Crystal & Case & Method & Remark & Bulk-referenced electron affinity (average of the two surfaces) [eV] \\
\hline
a free-standing (101) film of 3 cation layers cut from tetragonal (P42/nmc) HfO2 & indexed on a 3.6 × 3.6 × 5.2 Å cell, bare & one-shot HSE06 on r2SCAN+rVV10 orbitals and geometries & not checked against measurements; the k-mesh can miss a band edge & 2.06 \\
a free-standing (100) film of 6 cation layers cut from monoclinic (P21/c) ZrO2 & with 1 × (3 O replaced by 2 N) on each face per 28 Å² cell & r2SCAN+rVV10 & not checked against measurements; the k-mesh can miss a band edge & 1.78 \\